Calculated properties

[r2SCAN with a full core hole] low-density a-InGaZnO4 model with ρ = 5.24 g·cm⁻³, O atom (neighbours Zn at 1.93 Å (which has 4 O), Zn at 1.95 Å (4 O), In at 2.10 Å (5 O), Zn at 2.31 Å (4 O)), quenched sample no. 8, free of defects, convolved with a 1 eV broadening function, energies calibrated on the observed peak of ZnO (remark: not checked against measurements; a learned potential made the glass): oxygen K-edge photoabsorption cross section at peak 1 of 4 = 1.34 Mb, cross section at the 2nd of 4 maxima in the O K-edge NEXAFS = 0.66 Mb, O K-edge XANES intensity at the top of peak 3 of 4 (as a cross section) = 0.58 Mb, photoabsorption cross-section σ at O K-edge peak 4 of 4 = 0.49 Mb